Calculated properties

formula  space group  case  theory  result
hexagonal NaLiBa$_6$N$_2$  P-6m2  -  DFT (PBEsol)  near-Fermi-level density of states (DOS, window half-width ≈ 0.2 eV) 0.770 states/eV per atom
tetragonal PdMg  P4/mmm  -  DFT (PBE)  near-Fermi-level density of states (DOS, window half-width ≈ 0.2 eV) 0.371 states/eV per atom; G$_{Hill}$ 32.46 GPa; polycrystalline Young's modulus (Hill) 87.11 GPa; energy per atom referenced to the CsCl-type structure -1.76 meV/atom; Hill-averaged Poisson ratio 0.342; longitudinal wave velocity of the polycrystalline aggregate 4.534 km s⁻¹
trigonal AuCuSn$_2$  P-3m1  ε_[0001] = +3%, uniaxial  LDA (VWN)  near-Fermi-level density of states (DOS, window half-width ≈ 0.2 eV) 0.336 states/eV per atom; avg. Fermi velocity v$_F$ 10.99 10⁵ m/s
LiGa  Fd-3m  on the lattice of LiAl  WC  near-Fermi-level density of states (DOS, window half-width ≈ 0.2 eV) 0.188 states/eV per atom; avg. Fermi velocity v$_F$ 5.994 10⁵ m/s
trigonal Re$_2$Se$_3$Te  P3m1  -  DFT-LDA  near-Fermi-level density of states (DOS, window half-width ≈ 0.2 eV) 0.799 states/eV per atom; largest single-site spin moment (m$_{max}$) 0.000 μ_B
rhombohedral RuNiAl$_4$  R-3m  -  vdW-DF-cx  near-Fermi-level density of states (DOS, window half-width ≈ 0.2 eV) 0.548 states/eV per atom
rhombohedral Hg$_2$TeS  R-3m  at the lattice parameters of Pb$_2$TeS  DFT (PBEsol)  near-Fermi-level density of states (DOS, window half-width ≈ 0.2 eV) 0.668 states/eV per atom; avg. Fermi velocity v$_F$ 4.370 10⁵ m/s
β-elemental tin  I4$_1$/amd  under biaxial strain of +2% in the (001) plane  DFT-LDA  near-Fermi-level density of states (DOS, window half-width ≈ 0.2 eV) 0.533 states/eV per atom; avg. Fermi velocity v$_F$ 11.99 10⁵ m/s